Formula, System, Functional, Remark, Result
interstitial H atom near the interface of Al2O3 with GaN(0001), "in the GaN layer, 2.5 Å from its Ga-polar (0001) boundary with Al2O3 (interface 1), +1 state bonded to 1 N, -1 state to 2 Ga", DFT-HSE06, one site in one model; a metastable level; this method missed its lab check, "Fermi level position above the GaN VBM where the stable charge state changes between 0 and -1 1.76 eV; E_CBM(GaN) − ε(0/-1) 1.45 eV; thermodynamic charge-state transition energy (0/-1) measured from the valence band top of amorphous Al2O3 2.16 eV; separation between the amorphous Al2O3 conduction-band edge and the 0/-1 trap level, E_C − E_t 3.28 eV"
gaseous WCl(OH)⁺, "quartet, cation of: chloro(hydroxo)tungsten", ωB97X-D3(BJ), -, Hirshfeld atomic charge of W 0.89 e; Hirshfeld atomic charge of Cl 0.05 e; Hirshfeld charge on the hydroxyl group 0.06 e; spin population (Hirshfeld) of the tungsten atom 2.97; spin population (Hirshfeld) of the chlorine atom 0.02; Hirshfeld ρ_s(OH ligand) 0.01